- HgZn6S7 in R3m: r²SCAN photon energy at which the absorption coefficient reaches 10 μm⁻¹ 3.226 eV, reflectivity R(λ = 589 nm) 20.00 %, optical constant n at 589 nm 2.614, extinction coefficient k at 589 nm 0.102, optical constant n at 193 nm 3.074, extinction coefficient k at 193 nm 2.095
- Li4CdN2 in #12, +2.4% (0001) biaxial strain: MN15-L photon energy at which the absorption coefficient reaches 10 μm⁻¹ 2.170 eV, reflectivity R(λ = 589 nm) 29.46 %, optical constant n at 589 nm 3.328, optical constant n at 193 nm 1.384, extinction coefficient k at 193 nm 1.109